At the BLYP level, the (001) surface of CoPd2 [Immm] (16.2 Å film) shows a D(E) averaged from about 0.2 eV below to about 0.2 eV above EF of 1.083 states/eV per atom, a spin polarisation of the electronic states near the Fermi level of -75.90 % and a max. atomic spin moment ms of 2.013 Bohr magnetons.
At the r2SCAN meta-GGA level, a neutral missing In atom (next to 2 Zn) in In2ZnSr2 [C2/m, No. 12] (supercell of 30 atoms) shows a D(E) averaged from about 0.4 eV below to about 0.4 eV above EF of 0.623 states/eV per atom.
According to r2SCAN meta-GGA, Al substituting for Si in strontium disilicide [P4332, No. 212] (1 out of 16) (remark: doubtful) has a substitution energy of 0.05 eV.
At the MACE-MPA-0 (machine-learned potential) level, ordered NbSe0.75S1.25 [Cm, No. 8] (remark: doubtful: it includes the strain energy of another functional's geometry) shows a NbSe2–NbS2 mixing energy (P-3m1 endmembers as reference) of -6.040 meV/atom.
According to DFT-LDA, Ni2PtCo3 [C2/m, No. 12] (remark: doubtful: it includes the strain energy of another functional's geometry) has a ΔHf of 0.05 eV/atom.
According to GGA-PBEsol, Al6Cu2Ni3Co [P4mm, No. 99] has a ΔHf of -0.51 eV/atom.
At the DFT-LDA level, potassium chromium disulfide [P-3m1, No. 164] shows a magnetic moment of 0.75 Bohr magnetons per atom.
At the MACE-MPA-0 (machine-learned potential) level, the (010) surface of Ge5S2Se2Te [Cm] (3.9 Å film) shows a surface energy σ of 0.17 J m-2.
At the r²SCAN+D3(BJ) level, P substituting for O (site 2 of 4) in mullite-type Al4Bi2O9 (1 out of 18) shows a net spin magnetic moment per cell of 1 Bohr magnetons and a max. atomic spin moment ms of 0.444 Bohr magnetons.
At the GGA-PBEsol level, AuZn5 [P21/m] shows a min. optical phonon freq. at Γ (imag. as negative) of 45.90 1/cm.
According to r2SCAN meta-GGA, GaV4MgC2 [P-6m2, No. 187] has a unit-cell parameter a of 2.935 Å, a c-axis length of 13.39 Å, a mass density of 5.353 g cm⁻³, an average nearest-neighbor distance of 2.207 Å and a shortest interatomic distance d_min of 1.995 Å.
At the PBEsol+D3(BJ) level, Bi substituting for Mg in magnesium telluride [F-43m, No. 216] (1 out of 16) (remark: doubtful) shows a net spin magnetic moment per cell of 0.249 Bohr magnetons and a max. atomic spin moment ms of 0.065 Bohr magnetons.
At the HSE12s level, Pb substituting for As (5-fold site) in Ag4Ba2SbAs3 [C222, No. 21] (1 out of 9) shows a D(E) averaged from about 0.4 eV below to about 0.4 eV above EF of 0.294 states/eV per atom.
At the PET-OMat-S (machine-learned potential) level, neutral antisite Sn on the Hf sublattice in SnHfMg2O6 [R3, No. 146] (40-atom supercell, referenced to the pure elements) shows an E_form of 5.59 eV.
At the HSE06 hybrid DFT level, Ca2GeS4 [P21] shows a unit-cell parameter a of 6.559 Å, a b of 6.762 Å and a c-axis length of 7.698 Å.
At the HSE06 hybrid DFT level, the ZrY5N6(010) surface [C2/m, No. 12] (t_film = 5.1 Å) (remark: doubtful: it includes the strain energy of another functional's geometry) shows a surface energy σ of 2.49 J m-2.